HSE06 run on Pd2SnSi (space group Pmc2_1) finished: theoretical band-gap energy = 0.00 eV
HSE06 run on Ba2NiPuO6 (space group Fm-3m) finished: theoretical band-gap energy = 2.50 eV
HSE06 run on Ba7Sc7F34 (space group C2/m) finished: theoretical band-gap energy = 0.65 eV
HSE06 run on Rb4CdBr6 (space group R-3c) finished: theoretical band-gap energy = 4.50 eV
HSE06 run on ZnIn2Po4 (space group I-4) finished: theoretical band-gap energy = 0.60 eV
r2SCAN+rVV10 run on RbK3In2I6 (space group C2/m) finished: theoretical band-gap energy = 3.08 eV
HSE06 run on Fr3NaBr4 (space group Cmmm) finished: theoretical band-gap energy = 4.62 eV
HSE06 run on PbSmCuSe3 (space group Cmcm) (remark: 4f levels left out) finished: theoretical band-gap energy = 2.02 eV
r2SCAN run on Sr2IrTaO6 (space group Fm-3m) finished: theoretical band-gap energy = 2.14 eV
HSE06 run on TiTa3Se6 (space group P6322) finished: theoretical band-gap energy = 0.10 eV
HSE06 run on Na2Sr3PaSe6 (space group C2/m) finished: theoretical band-gap energy = 2.32 eV
HSE06 run on Sr2VMoO6 (space group Cmmm) finished: theoretical band-gap energy = 0.61 eV
HSE06 run on Y6C2OS3 (space group C2/m) finished: theoretical band-gap energy = 0.00 eV
HSE06 run on arsenic pentaselenide (space group Fdd2) finished: theoretical band-gap energy = 2.39 eV
HSE06 run on bismuth pyrotitanate (space group Ima2) finished: theoretical band-gap energy = 3.75 eV; vs measured: Bi2Ti2O7 (Fd-3m): band gap = 3.0 eV
HSE06 run on Zn2SnSiN4 (space group I-4) finished: theoretical band-gap energy = 2.77 eV